DFT results

Calculations on B2 CdY (Pm-3m) with PBEsol yield a calculated E_gap of 0.00 eV.

With PBE+D3(BJ), we obtain for WNbS2Te2 (P-6m2) a mean atomic volume of 20.7 Å³ per atom.

With PBE, we obtain for PtPdGe2 (P21/m) (uniaxial strain ε = +3% along [010]) a calculated E_gap of 0.00 eV.

With SevenNet-l3i5+D3(BJ) (machine-learned potential), we obtain for ordered ZrSe1.5S0.5 (Cm) a lowest optical phonon frequency at Γ (imaginary shown as negative) of 57.35 cm-1.

With r2SCAN, we obtain for NiCuAl2 (P4/mmm) (+2% uniaxial strain along [001]) a lowest optical phonon frequency at Γ (imaginary shown as negative) of 153.6 cm-1.

Calculations on TaNbMoSi6 (P2) (+2% [001] uniaxial strain, lateral dimensions fixed) with PET-MAD-S 1.6 (machine-learned potential) yield an E(ε) − E(0) of 5.938 meV atom⁻¹ and a uniaxial stress (tension positive) of 6.671 GPa.

Calculations on a sheet of HfS3 (+1.6% biaxial strain in its plane) with PBE yield an ionization potential (IP) of 6.16 eV.

With PET-MAD-S 1.6 (machine-learned potential), we obtain for Ge2Sn5C (Pm) a mean atomic volume of 26.8 Å³ per atom.